compound & space group & functional & remark & energy of mixing from HgTeSe2 and HgTeS2 in the C2/m structure [meV/atom] \\
\hline
Hg$_2$Te$_2$Se$_3$S & Cm, no. 8 & rVV10 & doubtful: the cell and its end members may not have kept one structure & 4.136 \\